Simulation summary

Compound; Symmetry; Case; Method; Result
W₂GaC; R3m; -1.2% biaxial strain in the (0001) plane; hybrid DFT (HSE06); calculated band gap 0.00 eV
InAl₃AsBi₃; Amm2; -; DFT (PBEsol); formation energy 0.02 eV/atom